According to an independent-particle absorption spectrum with spin-orbit coupling (r²SCAN, with HSE06's shift), InAlS2 [P3m1] (gap: HSE06, wavelength: 589, thickness: 500) has a theoretical blueshift of the optical absorption onset from the electronic band gap, spin–orbit effects included of 0.34 eV, a n(589 nm) with SOC of 3.42 and a Δn (589 nm, with SOC) of 0.875.

According to an independent-particle absorption spectrum with spin-orbit coupling (r²SCAN, with HSE06's shift), BaTe3 [P-421m] (gap: HSE06, wavelength: 589, thickness: 500) has a theoretical blueshift of the optical absorption onset from the electronic band gap, spin–orbit effects included of 0.25 eV, a n(589 nm) with SOC of 4.20 and a Δn (589 nm, with SOC) of 0.284.